Calculated properties

* Mo on the Al site at the (101)[010] symmetric tilt grain boundary of θ-CuAl2, 1.08 solute atoms per nm²: DFT (r2SCAN) (remark: not checked against measurements; a lower structure of the clean boundary exists) segregation energy from the same sort of site in bulk CuAl2 (negative if bound) at the most stable site -0.28 eV